First-principles data

compound, theory, remark, log10 of the forward rate constant in s⁻¹ (200 °C), log10 of the forward rate constant in s⁻¹ (300 °C), log10 of the forward rate constant in s⁻¹ (400 °C), "log10 of the backward rate constant in s⁻¹ (300 °C, per site at unit coverages)"
the reaction CH3C(O)2CHC(CH3)O* → CH3C(O)2CHC(CH2)O* + H* on Mo(111), harmonic transition-state theory on optB88-vdW//rev-vdW-DF2, the same calculation in rev-vdW-DF2 missed its lab check on barriers, 11.1, 11.3, 11.5, 7.5
dissociation of adsorbed CH3 into adsorbed CH2 and H on Ru(10-11), harmonic transition-state theory on RPBE//rev-vdW-DF2, -, 9.0, 9.7, 10.2, 6.9